Task: estimate the transition-state theory on ωB97M-V//r2SCAN+rVV10 result for the reaction O-H* + InMe3 → O-InMe2* + CH4 (first ligand exchange) on OH/H-terminated Ge(100)-(2×1), one of each per dimer, with all OH groups on the same side of the dimer row (1.28 nm² cell) (remark: r2SCAN+rVV10 missed its lab check on barriers).
Answer: log10 k (s⁻¹) for barrier crossing from the adsorbed state, 400 °C 6.2

Q: What does ωB97X-D3(BJ) give for gaseous Cr(C6H6)⁻ (sextet, in loosely held pieces, anion of: (benzene)chromium)?
A: The minimum internuclear distance r$_{min}$(Cr–C) is 4.406 Å.

Task: estimate the transition-state theory on rev-vdW-DF2//r2SCAN+rVV10 result for the reaction La-O-H* + SiCl4 → La-O-SiCl3* + HCl (next cycle's ligand exchange; following O-H* + LaCp3 → O-La(C5H5)2* + CpH and then O-La(C5H5)2* + H2O → O-La(C5H5)(OH)* + CpH and then O-La(C5H5)(OH)* + H2O → O-La(OH)2* + CpH; the grafted La is bonded to two O and two OH of the surface) on α-cristobalite SiO$_2$(101) at a hydroxyl coverage of 4.9 nm⁻² (one OH per silanol Si) (1.63 nm² cell) (remark: r2SCAN+rVV10 missed its lab check on barriers; a lower path may exist; the starting surface has a lower form).
Answer: log₁₀(k / s⁻¹), barrier crossed from an intermediate, 100 °C 7.2, log₁₀(k / s⁻¹), barrier crossed from an intermediate, 200 °C 8.4, log₁₀(k / s⁻¹), barrier crossed from an intermediate, 300 °C 9.2 and log₁₀(k / s⁻¹), barrier crossed from an intermediate, 400 °C 9.8

Q: What does HSE give for a germanium–hafnium defect pair (Ge$_{\mathrm{Al}}$–Hf$_{\mathrm{Al}}$) in aluminum nitride AlN (charge +1, spin 1/2, about C1 symmetry, nucleus: N with 3 Al at 1.89 to 1.91 Å and 1 Ge at 1.92 Å, 1.92 Å from the atom with the most spin) (remark: this charge is never the stable one)?
A: The spin-up minus spin-down p occupation in the atom's PAW sphere is 0.043 electrons.

Q: What does r2SCAN-D4/SMD//B3LYP-D4 give for the Si–N bond-breaking reaction between OH⁻ and a cluster mimicking silicon nitride (Si(OH)$_3$-NH$_2$) under aqueous conditions (2 further explicit waters, etchant at 1 mol/L, associative path) (remark: this method missed its lab check)?
A: The ΔG(separated reactants → adduct IM3) at 25 °C is -12.8 kJ mol⁻¹, the free energy of the Si–N bond-breaking transition state TS4 relative to the isolated reactants at 25 °C is -8.9 kJ mol⁻¹ and the Gibbs energy ΔG of the post-reactive complex relative to the reactants at infinite separation (25 °C) is -68.3 kJ mol⁻¹.

Q: What does r²SCAN give for Ir migration by the vacancy mechanism in ScAl in Pm-3m (on Al's site, paired with a vacancy of Al)?
A: The Bader charge on Ir at the saddle point is -2.80 e, the local magnetic moment on Ir in the transition state is 0 Bohr magnetons, the defect relaxation volume in the saddle-point configuration is 2.6 Å³, the minimum Ir-Sc distance at the transition state is 2.78 Å and the minimum Ir-Al distance at the transition state is 3.16 Å.

Q: What does transition-state theory on r2SCAN+rVV10 give for the reaction WCl5 → WCl4* + Cl* (dissociative adsorption) on bare Co(0001) (0.84 nm² cell) (remark: this method missed its lab check on barriers; its electronic state is in doubt)?
A: The log10 k (s⁻¹) for barrier crossing from the adsorbed state, 100 °C is 10.1, the log10 k (s⁻¹) for barrier crossing from the adsorbed state, 200 °C is 10.6, the log10 k (s⁻¹) for barrier crossing from the adsorbed state, 300 °C is 10.9 and the log10 k (s⁻¹) for barrier crossing from the adsorbed state, 400 °C is 11.1.

Q: What does ωB97X-V give for the saddle point for the gas-phase NiCl$_2$ + SiHCl$_3$ → Ni(SiCl$_3$)Cl + HCl silylation reaction (singlet path)?
A: The magnitude of the imaginary wavenumber is 614 cm⁻¹, the d(Ni–H) of the additional bond between the reactants is 1.44 Å, the Ni-H Mayer bond order (extra bond between the reactants) is 0.62, the d(Cl–Si) of the additional bond between the reactants is 2.61 Å, the Cl-Si Mayer bond order (extra bond between the reactants) is 0.35 and the Hirshfeld group charge Q of the atoms originating from the first reactant is -0.11 e.

Q: What does r2SCAN+rVV10 give for one Ar atom on free-standing graphene with a divacancy rebuilt as three pentagons and three heptagons (in its physisorption well)?
A: The guest–midplane distance is 3.25 Å, the in-plane offset d$_∥$ relative to the defect center is 1.93 Å, the Bader effective charge of Ar is -0.01 e, the distance from the guest Ar to the nearest C atom in the sheet is 3.56 Å, the greatest distance by which a membrane atom is displaced is 0.01 Å and the net spin moment is 0.00 Bohr magnetons.

Q: What does r2SCAN+rVV10 give for polar orthorhombic (Pca21) ZrO$_2$ with Y on 6.25% of the cation sites and H on 3.12% of the anion sites (stress-free, one quasi-random Zr30Y2O62H2 cell, single domain, axis 1 the long one and 3 along the polarization as counted from fluorite) (remark: not checked against measurements)?
A: The piezo coefficient d33 is -2.6 pm/V, the piezo coefficient d31 is -1.9 pm/V, the piezo coefficient d32 is -3.2 pm/V, the piezo coefficient d15 is -2.4 pm/V, the piezo coefficient d24 is 8.1 pm/V and the film piezoelectric modulus d33,f under substrate clamping, along c is -4.26 pm/V.

Q: What does r2SCAN molecular dynamics give for a struck S lattice atom in molybdenum sulfide MoS$_2$ (2H polytype, bonded to 3 Mo, 150-atom cell at 0 K, at r2SCAN+rVV10's lattice, kicked about 3° off [10-10], 65° from pointing at a bonded neighbour, on a line that passes 1.4 Å from the Mo atom 3.7 Å ahead, one trajectory after a recoil of 15.7 eV)?
A: The recoil atom kinetic energy after 3.48 fs is 15.10 eV, the recoil atom kinetic energy after 5.86 fs is 14.16 eV, the recoil atom kinetic energy after 8.33 fs is 12.95 eV, the recoil atom kinetic energy after 12.26 fs is 10.87 eV, the recoil atom kinetic energy after 18.13 fs is 8.18 eV and the recoil atom kinetic energy after 26.92 fs is 4.85 eV.

Task: estimate the HSE06 on r2SCAN geometries result for a hydroxyl's O at interstitial H (charge -1; with two electrons trapped on metals) in amorphous In-Zn oxide (In:Zn = 1:3) (remark: such values missed their lab check; a learned potential made the glass; most sites may ionize in a larger cell; most sites include a lasting rearrangement of the glass; most sites are probably less stable than at charge +1).
Answer: average absolute ¹⁷O quadrupole coupling constant C_Q for 29 sites 5.09 MHz, smallest absolute ¹⁷O quadrupole coupling constant C_Q among 29 sites 2.01 MHz, ¹⁷O C_Q magnitude (max of 29 sites) 7.14 MHz, site-to-site variation in the absolute ¹⁷O quadrupole coupling constant C_Q (1σ, 29 sites) 1.32 MHz, absolute value of C_Q(¹⁷O), averaged over the 3 sites with 2 In + 1 Zn coordination 4.58 MHz and absolute value of C_Q(¹⁷O), averaged over the 14 sites with 1 In + 2 Zn coordination 4.87 MHz

Q: What does r²SCAN give for polar Pca2₁ HfO$_2$ containing Gd on 12.5% of cation sites together with compensating O-site vacancies on 3.12% of O sites (clamped to the polar phase's (111) plane at +2% biaxial strain, in its own lowest orientation, one quasi-random Hf28Gd4O62 cell) (remark: not checked against measurements)?
A: The shortest lattice parameter of the pseudocubic cell is 5.147 Å, the intermediate pseudocubic lattice constant is 5.151 Å and the pseudocubic long-axis length is 5.303 Å.

Task: estimate the LAK with a full core hole on r2SCAN geometries result for an O atom (neighbours Ga at 1.83 Å (which has 4 O), In at 2.10 Å (5 O), In at 2.26 Å (5 O)) in amorphous indium-gallium oxide (1:2 In:Ga) (defect-free, quenched sample 4, 1 eV broadening, energy scale calibrated to ZnO's measured peak) (remark: not checked against measurements; a learned potential made the glass).
Answer: X-ray absorption cross-section σ at O K-edge peak 1 of 3 1.56 Mb, O K-edge absorption cross section at the 2nd of 3 peaks 0.93 Mb and O K-edge absorption cross section at the 3rd of 3 peaks 0.41 Mb

Q: What does LC-ωPBE-D3(BJ)/SMD//B3LYP-D4 give for the hydrolysis of the Si-H bond of SiH(GeH$_3$)$_2$-H (a cluster model of SiGe) by water assisted by H$_3$PO$_4$ in aqueous solution (3 further explicit waters, etchant at 1 mol/L, direct path with no adduct) (remark: this method missed its lab check)?
A: The free energy of the pre-reaction complex with respect to the isolated reactants at 25 °C is 22.7 kJ mol⁻¹, the ΔG‡ vs. separated reactants (Si–O formation, Si–H cleavage, 4 H transfers, 25 °C) is 133.9 kJ mol⁻¹ and the Gibbs energy ΔG of the post-reactive complex relative to the reactants at infinite separation (25 °C) is -23.7 kJ mol⁻¹.

Q: What does transition-state theory on r2SCAN+rVV10 give for the etch step CH2F2(g) → CH2F (on 1 As) + F (on 1 In) (CH2F2 breaking its C-F bond) on clean InAs(110) surface (1.57 nm² cell) (remark: not checked against measurements)?
A: The log10 of the rate of passage through the TS in s⁻¹ per free site from the gas-phase reactant at 1 Torr and 25 °C is -7.3, the log10 of the rate of passage through the TS in s⁻¹ per free site from the gas-phase reactant at 1 Torr and 250 °C is -3.4, the log10 of the rate of passage through the TS in s⁻¹ per free site from the gas-phase reactant at 1 Torr and 600 °C is -1.1, the log₁₀ of the surface reaction rate constant k (s⁻¹) from the adsorbed state at 25 °C is -2.6, the log₁₀ of the surface reaction rate constant k (s⁻¹) from the adsorbed state at 250 °C is 3.6 and the log₁₀ of the surface reaction rate constant k (s⁻¹) from the adsorbed state at 600 °C is 7.0.

Task: estimate the r2SCAN+rVV10 result for MgO(111) (hydroxylated, initial bridging OH: 13.1 nm⁻², OH replaced by F: 1.1 nm⁻²) (0.92 nm² cell).
Answer: avg. Bader partial charge, added F on 3 Mg -0.92 e and average F–Mg distance for added F with 3 bonded Mg neighbours 1.995 Å

Task: estimate the r2SCAN on HSE06 geometries result for Si on Y's site next to interstitial H in cubic Y2O3 in Ia-3 (charge +1, spin 1/2, on the Y site with 6 O at a mean 2.28 Å, about C1 symmetry, nucleus: O with 1 Si at 1.66 Å and 3 Y at 2.37 to 2.68 Å, 1.66 Å from the atom with the most spin) (remark: this charge is never the stable one; in a test radical the isotropic part was over 25% off the all-electron value).
Answer: isotropic ¹⁷O HFCC -43.6 MHz and A$_{dip}$(¹⁷O) (A∥ = A$_{iso}$ + 2A_dip) -8.25 MHz

Q: What does r²SCAN give for a carbon–hydrogen defect pair (C$_{\mathrm{O}}$–H$_{\mathrm{i}}$) in monoclinic ZrO$_2$ in P2$_1$/c (charge +3, on the O site with 3 Zr at 2.05 to 2.16 Å)?
A: The Bader effective charge of an individual Zr atom at a distance of 3.3 Å from the defect center is 2.67 e, the Bader effective charge of an individual Zr atom at a distance of 3.4 Å from the defect center is 2.66 e and the Bader effective charge of an individual O atom at a distance of 4.4 Å from the defect center is -1.32 e.

Q: What does LAK on r2SCAN geometries give for an O atom (bonded to 1 In and 2 Ga; 3.04 Å from the defect) at an O vacancy (charge 0; the missing O was bonded to 2 In and 2 Ga; nearest metals In at 2.0 Å, Ga at 2.0 Å, Ga at 2.4 Å, In at 2.9 Å and In at 3.4 Å) in amorphous indium-gallium oxide (1:1 In:Ga) (remark: such values missed their lab check; a learned potential made the glass)?
A: The ¹⁷O quadrupole coupling constant (C_Q) is 4.69 MHz.

Q: What does r²SCAN give for Zn at the coincidence interface of Cu(111) with C-terminated 3C-SiC(-1-1-1) (one solute atom per 0.72 nm², matched at 13:9 surface cells, rotated by 13.9°, SiC strained by -1.4% and -1.4%) (remark: not checked against measurements; an idealized interface, with no sites tried inside the SiC)?
A: The free-surface segregation energy in copper, solute on the Cu fracture surface, referenced to a bulk substitutional site (negative if bound) is -0.24 eV.

Task: estimate the ωB97M-V/SMD//B3LYP-D4 result for the first transition state in the aqueous cleavage of the Hf-O bond of Hf(OH)3-OAl(OH)2(H2O) (a cluster model of doped or mixed HfO2) by HF with H3O⁺ (3 further explicit waters, etchant at 1 mol/L, its parts already together, a path on which the metal first binds the new group; at this point: Hf-F forms).
Answer: Wiberg bond index of the Hf–O bond to the leaving group 0.45

Q: What does HSE06-D3(BJ)//r2SCAN+rVV10 give for the ligand transfer F* + Ga(NMe2)3 → NMe2* + GaF(NMe2)2, which hands NMe2 to a top In atom (originally bonded to 6 F) on InF$_3$ (01-12) surface (1.17 nm² cell) (remark: r2SCAN+rVV10 missed its lab check on barriers; a higher saddle may lie on the way; a lower path may exist; its electronic state is in doubt; the saddle may be that of another motion)?
A: The reverse activation energy from an intermediate is 0.94 eV.

Task: estimate the ωB97X-D3(BJ) result for the pre-reaction complex of the gas-phase protolysis RhCl₃F₃ + HCl → RhCl₄F₂ + HF (2S + 1 = 4).
Answer: additional inter-reactant Cl–Cl bond distance 2.57 Å, additional inter-reactant Cl–Cl bond order (Mayer) 0.44, Hirshfeld group charge Q of the atoms originating from the first reactant -0.08 e and excess of spin-up over spin-down electrons on the first reactant's atoms 2.36